Calculated properties

* YSc2InN [P4/mmm], [110] axis strained uniaxially by +1.5%: LDA (remark: without LO-TO splitting) top zone-centre optical mode 505 1/cm
* NbAl7 [Fm-3m]: r2SCAN (remark: doubtful: two programs disagree under PBEsol) dimensionless electron–phonon coupling λ_el-ph 0.918
* c-boron nitride, [001] axis strained uniaxially by +1.2%: PBEsol lowest ω_opt(Γ) (< 0 if imaginary) 1036 1/cm, mean phonon thermal conductivity κ_ph at a temperature of 300 K 862.1 W m⁻¹ K⁻¹, lattice thermal conductivity perpendicular to the c axis at 300 K 867.2 W m⁻¹ K⁻¹, lattice thermal conductivity in the c direction at 300 K 852.0 W m⁻¹ K⁻¹, lattice thermal conductivity (κ_xx + κ_yy + κ_zz)/3 at 300 K with one isotope per element 1828 W m⁻¹ K⁻¹; vs experimental value: unstrained BN (cubic, F-43m): thermal conductivity = 749 W/(m K) (300 K), thermal conductivity = 6 W/(cm K) (300 K); unstrained BN (zinc blende, F-43m): thermal conductivity = 7.4 W/(cm K) (300 K, highest experimentally achieved)
* Sr2Sc [R-3m]: HISS lowest ω_opt(Γ) (< 0 if imaginary) 43.80 1/cm
* In5GaAs2Sb4 [P3m1]: r2SCAN E_f -0.2 eV/atom
* RbK4AuP2 [R-3m]: PBEsol shear modulus (VRH average) 8.37 GPa, Young's modulus (Voigt–Reuss–Hill average) 22.23 GPa, elastic stiffness constant C11 38.73 GPa, elastic stiffness constant C12 17.65 GPa, elastic stiffness constant C13 8.12 GPa
* V3In [Pm-3n]: HSE06 net spin moment 0.5 Bohr magnetons per atom
* LaAu2Si2 [I4/mmm]: r2SCAN+SOC electronic DOS in a window of about ±0.2 eV centered on the Fermi energy 0.269 states/eV per atom